compound  space group  system  theory  result
Ca7V3N9  P2_1/m  Ti atom occupying a vanadium lattice site  r²SCAN, against HSE06's band edges  deepest defect transition level, from the nearer of the VBM and CBM 0.29 eV; acceptor level position above Ev 0.29 eV; classical carrier capture barrier ΔEb 0.26 eV; peak position of the acceptor luminescence band 0.60 eV
zinc blende InP  -  Si atom occupying a P lattice site  r²SCAN, against HSE06's band edges  deepest defect transition level, from the nearer of the VBM and CBM 0.19 eV; EA − EV of the dopant 0.19 eV
Sr2HfO4  P4_2/ncm  Na atom occupying a Sr lattice site  r²SCAN, against HSE06's band edges  deepest defect transition level, from the nearer of the VBM and CBM 1.13 eV; acceptor level position above Ev 1.13 eV; classical carrier capture barrier ΔEb 1.90 eV; peak position of the acceptor luminescence band 3.06 eV
Bi3Ga5O12  Ia-3d  interstitial Ga  r²SCAN, against HSE06's band edges  deepest defect transition level, from the nearer of the VBM and CBM 1.57 eV